{"compound": "MgGaAlGe", "space_group": "R3m", "method": "r2SCAN meta-GGA", "resistivity times mean free path along worst axis [×10⁻¹⁶ Ω m²]": 65.6}
{"compound": "Li4FeNbTe2O12", "space_group": "P1", "method": "HSE06 hybrid DFT", "theoretical band gap [eV]": 3.40}
{"compound": "MgPdZn", "space_group": "Cmcm", "method": "r2SCAN meta-GGA", "mean Bader charge (Mg) [e]": 1.57, "mean Bader charge (Pd) [e]": -1.49, "mean Bader charge (Zn) [e]": -0.09}
{"compound": "Hf2FeIr9", "space_group": "P4/mmm", "method": "r2SCAN meta-GGA", "shear modulus [GPa]": 161, "Young's modulus [GPa]": 410, "Poisson ratio": 0.27, "density [g/cm³]": 20, "hydrostatic bulk modulus [GPa]": 302, "universal anisotropy index": 0.59}
{"compound": "PrNiGa", "space_group": "Pnma", "method": "r2SCAN meta-GGA", "remark": "metallic, and in good metals electrons carry most of the heat", "electronic thermal conductivity by Wiedemann Franz at 300 K [W/(m K)]": 8.5, "bulk over shear modulus": 2.67, "longitudinal sound speed [km/s]": 4.00, "transverse sound speed [km/s]": 2.00, "mean sound speed [km/s]": 2.24, "Debye temperature [K]": 249, "minimum lattice thermal conductivity [W/(m K)]": 0.62}
{"compound": "Y8GeAs4S3", "space_group": "R-3m", "method": "r2SCAN meta-GGA", "colour CIELAB (L*)": 59, "colour CIELAB (a*)": 3, "colour CIELAB (b*)": -5, "colour CIELAB (C*)": 6}
{"compound": "C6H14O2S2", "space_group": "P-1", "method": "r2SCAN+rVV10", "bulk modulus [GPa]": 13}
{"compound": "Cu3Te2", "space_group": "P4mm", "method": "r2SCAN meta-GGA", "interband ε2 (0.5 eV)": 51, "interband ε2 (0.75 eV)": 10, "interband ε2 (1 eV)": 8.2, "interband ε2 (1.25 eV)": 8.8, "interband ε2 (1.5 eV)": 8.8, "interband ε2 (2 eV)": 2.2}
{"compound": "BaRh2GaP", "space_group": "I4mm", "method": "r2SCAN meta-GGA", "field gradient Vzz (Ba) [×10²¹ V/m²]": -12.6, "field gradient's asymmetry (Ba)": 0.00, "quadrupole coupling size (Ba) [MHz]": 72.1, "highest NQR line (Ba) [MHz]": 36.0, "field gradient Vzz (Rh) [×10²¹ V/m²]": 2.41, "field gradient's asymmetry (Rh)": 0.60}
{"compound": "BaSI", "space_group": "C2/m", "method": "r2SCAN meta-GGA", "r2SCAN gap without the coupling [eV]": 1.50}
{"compound": "SrPt2Ga2", "space_group": "P4/nmm", "method": "r2SCAN meta-GGA", "unscreened plasma energy of free electrons [eV]": 4.75, "least unscreened plasma energy over polarisations [eV]": 3.18, "lowest plasmon [eV]": 12.73, "plasmonic quality −ε1/ε2 at 633 nm": 0.65, "sunlight absorbed by an opaque piece [%]": 33, "daylight through a 10 nm film [%]": 33}
{"compound": "Pd4SiP", "space_group": "Pnma", "method": "r2SCAN meta-GGA", "absorption of a small sphere in water (400 to 700 nm) [μm²/μm³]": 16, "absorption of a small sphere in water (700 to 1350 nm) [μm²/μm³]": 5.3}